r2SCAN meta-GGA predicts that the (10-10) surface of Ta3Nb3Pt2 (R32) (10.5 Å film) has a computed band gap of 0.00 eV.
DFT (PBEsol) predicts that Sn(In) (site 2 of 2) in Au₁₅AgIn₄ (P4/mmm) (site fraction 1/8) has a lattice constant a of 4.170 angstrom, a unit-cell parameter c of 20.42 angstrom, a mean dopant-site bond length (CN = 12) of 2.953 angstrom and a lattice volume change on a per-atom basis of 0.318 %.